We ran HSE06 at r²SCAN's lattice on a fluorine–vacancy defect pair (F(i)–V(Si)) in 4H-carborundum (4H polytype, charge state -2, point group Cs) and found that its bond length F-C (at the defect) is 1.406 Å.
When an F atom (bonded to C) of intact adsorbed CF2 on 0.5 ML O(3-fold hollow)/Mo(110)-(2×1) (surface coverage 0.89 nm⁻²) is calculated with r²SCAN+rVV10, the bond length F-C is 1.34 Å and the height above the adsorbate-free surface's top heavy atom is 1.6 Å.